| compound | space group | case | method | bulk modulus [GPa] |
|---|---|---|---|---|
| nickel beryllium phosphide NiBeP | Pnma | - | r2SCAN meta-GGA | 151 |
| lithium platinum arsenide Li$_{7}$Pt$_{2}$As$_{3}$ | P$\bar{3}$m1 | - | r2SCAN meta-GGA | 71 |
| GdHfRu6B4 | Pmmm | - | r2SCAN meta-GGA | 250 |
| tetragonal Na$_{3}$SbS$_{4}$ | - | - | DFT (PBE) | 19 |
| Ca$_{3}$YMg$_{4}$ intermetallic | Im$\bar{3}$m | ISPIN = 1 | DFT (PBE) | 30 |
| strontium europium silicide SrEuSi$_{4}$ | I$\bar{4}$m2 | - | r2SCAN meta-GGA | 62 |
| LaCuZn intermetallic | P6$_{3}$/mmc | ISPIN = 1 | r2SCAN meta-GGA | 61 |
| barium rhodium iridium nitride Ba$_{2}$RhIrN$_{2}$ | P$\bar{3}$m1 | - | r2SCAN+rVV10 | 71 |
| CsZn₄BiAs₂ | P4/mmm, no. 123 | - | r2SCAN+rVV10 | 36 |
| Ni2ZnGa | Fm-3m | no spin | r2SCAN meta-GGA | 175 |
| Eu$_{2}$IBrF$_{2}$ | P2$_{1}$/m | - | r2SCAN+rVV10 | 29 |
| titanium manganese silicide Ti$_{2}$MnSi$_{6}$ | C222 | - | r2SCAN meta-GGA | 136 |